First-principles data

| crystal | symmetry | system | method | remark | result |
|---|---|---|---|---|---|
| non-crystalline SiO2 with 4.1 surface OH groups per square nanometer | - | inhibitor layer of trimethoxy(propyl)silane (bound by Si(nPr)(OMe)3 + H* → SiC5H13O2* + CH4O), 1.45 nm² cell | HSE06-D3(BJ)//r2SCAN+rVV10 | r2SCAN+rVV10 missed its lab check on layers' densities and losses; one patch of a glass that a learned potential made; the slab has a lower form; this layer may not form | reaction energy per added molecule (from 0 to 0.7 per nm²) -1.10 eV; reaction energy per added molecule (from 0.7 to 1.4 per nm²) -0.85 eV; reaction energy per added molecule (from 1.4 to 2.1 per nm²) -0.54 eV; reaction energy per added molecule (from 2.1 to 2.8 per nm²) -0.50 eV; reaction energy per added molecule (from 2.8 to 3.4 per nm²) 1.18 eV |
| RuCl2(CO)3* + Al* -> RuCl(CO)3* + AlCl* on Ru (0001) | - | - | RPBE//rev-vdW-DF2 | this method puts whole depositions too far uphill | reaction energy (each species adsorbed separately) -1.23 eV |
| Si-O hydrolysis of Si(OH)3-OAl(OH)2(H2O) (Al silicate cluster) aided by H3PO4(aq) | - | 3 further explicit waters, etchant at 1 mol/L, an alternative to the lowest path found, associative path | r2SCAN-D4/SMD//B3LYP-D4 | this method missed its lab check; the metal has fewer neighbors than in many solids, so may react far more easily than its film; the metal may hold too few waters; forms with a further bridge, which can be much lower, were left out | Gibbs energy barrier at 25 °C (largest rise from the reactants or any minimum reached first) 78.5 kJ/mol |
| amorphous InGaZnO_x (In/Ga/Zn molar ratio 1/1/2) | - | O atom (bonded to 2 In and 1 Ga; 3.75 Å from the defect) at an O vacancy holding one H (charge -1; as H on metal; the missing O was bonded to 2 In and 2 Zn; nearest metals In at 1.7 Å, Zn at 1.9 Å, Zn at 2.0 Å, Zn at 2.6 Å and Zn at 3.3 Å) | LAK on r2SCAN geometries | such values missed their lab check; a learned potential made the glass; it may ionize in a larger cell; metals trap two of the electrons, and in HSE06 such forms are almost never as stable as charge +1; includes a lasting rearrangement of the glass | quadrupole coupling C_Q of ¹⁷O 3.29 MHz |
| amorphous indium-zinc oxide (1:1 In:Zn) | - | H atom (of a hydroxyl; nearest O at 1.040 and 1.45 Å; its O has In at 2.12 Å (which has 5 O), In at 2.16 Å (5 O), Zn at 2.46 Å (5 O)) at interstitial H (charge +1; as a hydroxyl; nearest metals Zn at 2.4 Å, In at 2.5 Å, Zn at 2.6 Å, In at 2.7 Å and Zn at 2.7 Å) | r²SCAN | such values missed their lab check, which had only other elements; a learned potential made the glass; includes a lasting rearrangement of the glass | quadrupole coupling C_Q of ²H 0.119 MHz; field-gradient asymmetry η 0.12 |
| amorphous InGaZnO4 of low density (4.75 g/cm³) | - | O atom (bonded to 2 In and 1 Ga at 1.82 to 2.24 Å), defect-free, quenched sample 7 | r²SCAN | such values missed their lab check; a learned potential made the glass; the sign means little, as η is near 1 | quadrupole coupling C_Q of ¹⁷O -5.32 MHz; field-gradient asymmetry η 0.90 |
| interstitial F at the (112)[1-10] symmetric tilt grain boundary in C11b MoSi2 | - | 1.22 solute atoms per nm² | PBEsol + Landauer transport | the same calculation in r2SCAN missed its lab check on pure metals' clean boundaries; may not be converged; sensitive to the cell, as the crystal has few channels | specific resistance added to the clean boundary's -5.5 fΩ m²; specific resistance 8.13 fΩ m²; mean electron reflection probability 54.0 %; Landauer conductance per area 0.06640 ×10¹⁵ S/m² |
| amorphous Si3N4 with 4.3 NH2 and 4.3 NH per nm² | - | reaction [C6H3N3]H* + RuO4 → [C6H3N3]ORuO2(OH)* at a full inhibitor layer of benzotriazole (bound by benzotriazole + NH2* → C6H4N3* + NH3; 3.4 per nm²), less one molecule per cell,, 1.16 nm² cell, gas at 10 Pa | transition-state theory on r2SCAN+rVV10 | not checked against measurements; its edge-sharing tetrahedra may be unusually reactive; one patch of a glass that a learned potential made; the slab has a lower form; with estimated vibrations | Arrhenius activation energy of the reaction from the adsorbed state (250 °C) 1.01 eV; log10 of the prefactor of the reaction from the adsorbed state in s⁻¹ (250 °C) 11.9; log10 of the rate constant of the reaction from the adsorbed state in s⁻¹ (250 °C) 2.2; log10 of the reverse rate constant in s⁻¹ (250 °C) -5.5; log10 of the reaction probability per collision (250 °C) -7.6 |
| thermal ALD of Ir on Ir(211) from IrCp(CO)2, then O2, then H2 | - | doses: 10 Pa for 2 s then 100 Pa for 10 s then 100 Pa for 10 s, with 5 s purges | a mean-field microkinetic model on rev-vdW-DF2 (worse than guessing on published processes) | this model missed its lab check; every site acts as a step edge in the model; the precursor already loosens a ligand as it lands; the model has no sink for the precursor's carbon, so any that stays limits growth; no sign that the precursor is stable; the precursor may go on decomposing, so the real window may end far lower; the film may be impure; by-products leave only because the model's crowding weakens their binding; the window has gaps; near this end, the outcome rests on a by-product's vapour pressure, which is very unsure | highest temperature of the ALD window (scanned from 50 to 400 °C) 400 °C |
| isolated neutral Ru–Os atom pair | - | lowest electronic state found, relative to the separate atoms | scalar-relativistic r2SCAN | not checked against measurements; lacks spin-orbit coupling, which matters here | interaction energy (1.8 Å apart) -1.356 eV; interaction energy (2 Å apart) -3.144 eV |
| complex formed between GeCl2 and SiH3 prior to the gas-phase abstraction yielding GeCl and SiH3Cl | - | doublet | PBE0-D3(BJ)//ωB97X-D3(BJ) | not checked against measurements | enthalpy at 298 K relative to the separated reactants -122.7 kJ/mol |
| monoclinic HfO2 | P21/c | S on O's site next to a vacancy of O, in the lowest form on its migration path | GGA-PBEsol | a rival form or path lies close; not checked against measurements | lowest principal value of the elastic dipole (positive if it expands the crystal) (charge +2, Fermi level at the valence band top) 4.7 eV; middle principal value of the elastic dipole (positive if it expands the crystal) (charge +2, Fermi level at the valence band top) 11.2 eV; highest principal value of the elastic dipole (positive if it expands the crystal) (charge +2, Fermi level at the valence band top) 14.9 eV |
| perovskite-phase PrAlO3 | - | stress-free, space group R-3c, pseudocubic axes a ≤ b ≤ c, single domain at 0 K and fixed strain | r2SCAN+rVV10 with PBEsol's Born charges and ε∞ | - | lowest principal static permittivity 21.0; middle principal static permittivity 21.1; highest principal static permittivity 27.6 |
| zinc-blende GeSi | F-43m | Sb on Si's site, ordered model, charge +1 | HSE06 (partly with r2SCAN force constants) + T-matrix | not checked against measurements; the real, disordered material conducts heat much less well | resonant phonon-scattering frequency 2.3 THz |
| monoclinic (P21/c) Hf0.5Zr0.5O2 where Y and Sc occupy 3.12% and 3.12% of the cation sites and compensating vacancies occupy 1.56% of the O sites | - | stress-free, one quasi-random Hf15Zr15YScO63 cell | r2SCAN+rVV10 | - | mean Bader charge of Y 2.24 e; mean Bader charge of Hf 2.72 e; mean Bader charge of Zr 2.68 e; mean Bader charge of Sc 2.09 e; mean Bader charge of O -1.35 e |
| hydrogenated amorphous silicon carbon nitride (SiCN:H) with 39 at.% H (model composition Si36N22C28H54) | - | reaction Si-C + H2O → Si-OH + H-C of one molecule with one Si-C bond, at one 1.85 Å bond picked as typical, with the attacked Si bonded to 1 H, 1 N and 2 C, and the leaving C to 1 H and 3 Si at angles of 106°, 110° and 116° to the bond, in the product | r2SCAN+rVV10 | the glass is a bond-switching model | distance from the attacked Si to the leaving C 2.85 Å; distance from the attacked Si to the molecule's O 1.64 Å; distance from the molecule's O to the transferred H 3.62 Å; distance from the leaving C to the transferred H 1.08 Å |
| gas-phase reaction AlMe2(NEtMe) → AlMe2 + NEtMe | - | - | PBE0-D3(BJ) | - | Al-N distance to the leaving ligand in the reactant 1.781 Å; total Wiberg-Mayer bond order to the leaving ligand 0.93; relaxed force constant of the bond that breaks 370 N/m; Bader charge on the leaving ligand in the reactant -0.80 e; electronic dissociation energy to unrelaxed fragments 398 kJ/mol |
| dissociation of adsorbed SiBr2Cl into SiBrCl* and Br* on Si-terminated Mo3Si(110) | - | - | rev-vdW-DF2 | this method missed its lab check | activation barrier from the adsorbed reactant 0.20 eV |
| hydroxylated rutile SnO2(110), with 4.7 terminal OH and 4.7 bridging OH per nm², after adsorbing 6.2 HF per nm² | - | 1.29 nm² cell | r2SCAN+rVV10 | sensitive to the slab's thickness | number of broken back bonds in the cell 0.0 |
| an isolated pair of neutral Li and Te atoms | - | lowest electronic state found, head-on collision, by centre-of-mass energy | scalar-relativistic LDA | not checked against measurements | distance of closest approach (at 1 eV) 1.654 Å; distance of closest approach (at 3 eV) 1.536 Å; distance of closest approach (at 10 eV) 1.306 Å; distance of closest approach (at 30 eV) 1.033 Å; distance of closest approach (at 100 eV) 0.761 Å; distance of closest approach (at 300 eV) 0.539 Å |
| *MoCl4 → *MoCl3 + *Cl on Mo(110) predosed with boron to 23.2 atoms nm⁻² | - | 1.12 nm² cell | harmonic transition-state theory on rev-vdW-DF2 | this method missed its lab check on clean surfaces' barriers; the barrier may be too low, as DFT didn't follow the whole path; may be too fast, as any rise to the separated fragments isn't counted | log10 of the reaction probability per collision from the gas (300 °C) 0.0 |
| amorphous indium-zinc oxide (1:5 In:Zn) | - | Zn atom (bonded to 4 O at 1.96 to 2.10 Å), defect-free, quenched sample 1 | r2SCAN with semicore states | such values missed their lab check; a learned potential made the glass | quadrupole coupling C_Q of ⁶⁷Zn 21.0 MHz |
| amorphous In2O3 | - | O atom (neighbours In at 2.12 Å (which has 4 O), In at 2.14 Å (5 O), In at 2.17 Å (6 O)), defect-free, quenched sample 3 | LAK ΔSCF on r2SCAN geometries | not checked against measurements; a learned potential made the glass | core-level O 1s binding-energy shift (relative to its element's mean in the defect-free film) -0.26 eV |
| five-coordinate site of ScF3(100) | - | reaction Sc(PMe3)2* + 3 F* → Sc vacancy + ScF3(PMe3)2(g) at a top Sc atom (originally bonded to 5 F), 1.62 nm² cell | r2SCAN+rVV10 | not checked against measurements; a state may be metastable; includes a rearrangement of the surface; the vacancy's form may be peculiar to r2SCAN+rVV10 | desorption energy of the etch product 4.33 eV |
| product complex of the gas-phase silylation ScCp2Cl + SiH4 → Sc(SiH3)Cp2 + HCl | - | singlet | ωB97X-D3(BJ) | - | entropy at 298 K and 1 bar relative to the separated reactants -137.1 J/(mol K); total Hirshfeld charge on the first reactant's atoms 0.15 e |
| gaseous Rh(EtCp)(CO) | - | name: carbonyl(ethylcyclopentadienyl)rhodium | r2SCAN-D4//ωB97X-D3(BJ) | a ground state's spin is unsure | electronic energy of the triplet relative to the singlet 0.02 eV |
| second transition state in the aqueous cleavage of the Si-Si bond of SiH2(OH)-SiH3 (a cluster model of silicon) by OH⁻ | - | 3 further explicit waters, etchant at 1 mol/L, associative path; at this point: Si-Si breaks | ωB97M-V/SMD//B3LYP-D4 | - | Si-Si Wiberg bond order (bond to the leaving group) 0.42; intrinsic atomic orbital charge on the central Si 1.22 e; intrinsic atomic orbital charge on the leaving Si -0.16 e |
| isolated system of two neutral sulfur atoms | - | lowest electronic state found, relative to the separate atoms | scalar-relativistic CCSD(T) | not checked against measurements | interaction energy (1.6 Å apart) -2.014 eV; interaction energy (1.8 Å apart) -4.078 eV |
| ion-pair production in the gas phase (e + TiCl3(NH2) → TiCl3⁺ + NH2⁻ + e) | - | - | B2GP-PLYP-D3(BJ)//ωB97X-D3(BJ) | not checked against measurements | thermochemical threshold energy at 0 K 11.62 eV |
| NiAs-type scandium monotelluride | - | - | PBEsol + Boltzmann transport with electron-phonon scattering | the same calculation in r2SCAN missed its lab check on Hall coefficients for a constant mean free path; without dispersion, so weakly bound layers or chains may lie too far apart; so anisotropic that a polycrystal's value can lie far from the mean | ordinary weak-field Hall coefficient at 295 K (negative if electron-like) (field along a) -0.330 ×10⁻¹⁰ m³/C; ordinary weak-field Hall coefficient at 295 K (negative if electron-like) (field along c) 5.61 ×10⁻¹⁰ m³/C; ordinary weak-field Hall coefficient at 295 K (negative if electron-like) (averaged over directions) 1.65 ×10⁻¹⁰ m³/C; phonon-limited Hall mobility at 295 K (from the means over directions) 3.6 cm²/(V s) |
| silicon-I | - | Se-vacancy complex, net spin 1 μB at charge +1 and 2 μB at charge 0 | DD-r2SCAN | the spin is unsure; the carrier changes its orbital on the way; such barriers missed their lab check, and real ones can be far lower | Marcus capture barrier (electron capture at charge +1) 0.23 eV; Marcus capture barrier (hole capture at charge 0) 0.10 eV |
| H + NbBr5 → HBr + NbBr4 (abstraction, gas phase) | - | - | PW6B95-D3(BJ)//ωB97X-D3(BJ) | the same calculation in ωB97M-V missed its lab check on activation energies | activation enthalpy at 298 K (from separated reactants, doublet path) -3.5 kJ/mol |